crystal & symmetry & system & theory & remark & result \\
\hline
In2AsP & P4/nmm & 2 + 2 superlattice & HSE & - & calculated VBM–CBM gap 0.0 eV \\
ZrTaCo & Fmmm & - & MACE-MPA-0 (machine-learned potential) & - & average volume per atom 17 Å³ per atom \\
monoclinic ZnGePSb & #9 & - & HSE & - & calculated VBM–CBM gap 1.2 eV \\
CuIrAl4 & P4/mmm & 1 + 1 superlattice & DFT-LDA & - & E$_{form}$ -0.4 eV/atom \\
monoclinic BaAu$_{2}$AlGa & #11 & 2/2 SL & GGA-PBEsol & doubtful & 589 nm refractive index 1.914 \\
cubic ordered Mo$_{3}$Mg$_{0.5}$Cd$_{0.5}$ & #200 & 1/1 SL & r2SCAN+D3(BJ)-ATM+SOC & - & E$_{form}$ 0.3 eV/atom \\
monoclinic Pb$_{3}$SeSI$_{2}$ & #10 & 2/2 SL & PET-MAD-S 1.6 (machine-learned potential) & - & arithmetic mean of the Voigt and Reuss shear moduli 8.72 GPa; Young's modulus (Voigt–Reuss–Hill average) 22.40 GPa; Poisson's ratio (Voigt–Reuss–Hill average) 0.284; polycrystalline longitudinal sound velocity 2.135 km/s; polycrystalline shear wave velocity 1.172 km/s; Debye temperature (elastic) 116.9 K \\
cubic MoCr$_{2}$ & #227 & - & r²SCAN & - & mean density of states in a window of roughly ±0.4 eV centred on E$_{F}$ 1.255 states/eV per atom \\